Calculations on the reaction CH3CCHC* → CH2CCHC* + H* on Ni(111) with harmonic transition-state theory on optB88-vdW//rev-vdW-DF2 (remark: the same calculation in rev-vdW-DF2 missed its lab check on barriers) yield a log10 of the forward rate constant in s⁻¹ (200 °C) of 8.1, a log10 of the forward rate constant in s⁻¹ (300 °C) of 8.8, a log10 of the forward rate constant in s⁻¹ (400 °C) of 9.4 and a log10 of the backward rate constant in s⁻¹ (300 °C, per site at unit coverages) of 8.3.